Calculated properties

Q: What does r²SCAN on r²SCAN+rVV10 geometries give for a surface S atom (bonded to H and Zn, and to In of the adsorbate; donating an H bond to S; 0.1 Å below the adsorbate-free surface's top heavy atom; one of 2 alike) beside the adsorbed product of the step S-H* + InMe3 → S-InMe2* + CH4 on sphalerite-type ZnS(110) with one H<sub>2</sub>S for each top-layer Zn, one third of them dissociated into SH and H (coverage 0.82 per nm²) (remark: the surface is metastable, as it has a lower form; the product may have lower forms)?
A: The Bader effective charge of sulfur in the ground state is -0.52 e and the Q<sub>Bader</sub> of S (final state, incl. core-hole charge) is -0.38 e.

Q: What does HSE06 hybrid DFT give for the point defect Co<sub>Ge</sub> in α-Ge (at the measured lattice, charge -1, spin 1, about C3v symmetry, nucleus: Ge with 4 Ge at 2.44 to 2.46 Å, 3.99 Å from the atom with the most spin, mean of 3 alike) (remark: sensitive to the k-mesh; the isotropic part lacks core polarization)?
A: The germanium-73 hyperfine tensor eigenvalue closest to zero is -1.21 MHz, the intermediate-magnitude principal value of the ⁷³Ge hyperfine tensor is -2.82 MHz and the ⁷³Ge A-tensor eigenvalue of largest magnitude is -2.83 MHz.

Task: estimate the result of a mean-field microkinetic model on rev-vdW-DF2 (worse than guessing on published processes) for thermal ALD ZrAl<sub>3</sub> grown on Al-terminated (110) D0₂₃ ZrAl<sub>3</sub> with ZrCl<sub>4</sub>, Al(CH<sub>3</sub>)<sub>2</sub>Cl and H<sub>2</sub> dosed in that order (doses: 10 Pa for 2 s then 100 Pa for 10 s then 100 Pa for 10 s, with 5 s purges) (remark: this model missed its lab check; saturation is unsure, as dense layers rebuild the surface; no growth of ZrAl3, with solid C favoured; that may be false, as this functional puts deposition too far uphill).
Answer: net Al atom uptake per ALD cycle at 200 °C -0.019 atoms/nm² and net Zr atom uptake per ALD cycle at 200 °C 0.00 atoms/nm²

Q: What does HSE06 on r²SCAN geometries give for an O atom (bonded to 3 Ga; 2.56 Å from the defect) at an O vacancy holding two H (charge +2; as one H on metal and a hydroxyl; the missing O was bonded to 3 Ga; nearest metals Ga at 1.9 Å, Ga at 2.3 Å, Ga at 2.5 Å, Ga at 2.7 Å and Ga at 2.9 Å) in Ga<sub>2</sub>O<sub>3</sub> in the amorphous state (remark: such values missed their lab check; a learned potential made the glass)?
A: The ¹⁷O C_Q is 5.42 MHz.